Calculated properties

r²SCAN gives the (001) surface of CaFe2As2 [I4/mmm] (ending in half a plane of Ca over As) a surface energy of 0.61 J/m2.
r2SCAN+rVV10 gives the (0001) surface of SiAs2Te4 [R-3m] (ending in Te over As) a surface energy of 0.18 J/m2.
r²SCAN predicts that the (001) facet of Y3Ni4B4C3 [I4/mmm] (YC termination above B, 2 Ni, B, YC and B) has a surface energy of 1.41 J/m2.
r²SCAN predicts that the (011) facet of Tb2Ni2Zn [Immm] (Tb termination above Ni) has a surface energy of 1.29 J/m2.
r²SCAN gives the (001) facet of Hf5TiN6 [C2/m] (half a plane of Hf termination above 3 N) a surface energy of 2.93 J/m2.
r²SCAN gives the (010) facet of zeta-Fe2N-type divanadium carbide (V2C termination above V2C) a surface energy of 3.52 J/m2.
r2SCAN+rVV10 gives the (010) facet of KF·2H2O [Pmc2_1] (FH2 termination above H) a surface energy of 0.39 J/m2.
r²SCAN predicts that the (10-11) facet of Cu2NiMn3O8 [R-3m] (half a plane of Mn termination above Cu) has a surface energy of 1.40 J/m2.
r²SCAN gives the (001) surface of NiBi2 [C2/m] (ending in Bi over Bi and Ni) a surface energy of 0.22 J/m2.
r²SCAN gives the (110) facet of pyrochlore gadolinium titanate (half a plane of GdTi termination above 2 O) a surface energy of 1.04 J/m2.
r²SCAN gives the (0001) facet of Pd3B [P6_322] (half a plane of B termination above 3 Pd) a surface energy of 1.47 J/m2.
r²SCAN predicts that the (001) surface of LaMgPdGe2 [I-4m2] (ending in half a plane of La over Ge) has a surface energy of 1.40 J/m2.